{"compound": "Cu2TlSbS4", "space_group": "Ama2", "system": "element: Tl", "method": "r²SCAN, harmonic", "root-mean-square displacement of Tl along one axis at 298 K by r2SCAN [Å]": 0.172}